{"compound": "2H-S2W", "system": "H interstitial (H_i)", "method": "HSE06", "dNN(H–S) at q = 0 [Å]": 1.41, "dNN(H–S) at q = -1 [Å]": 1.43}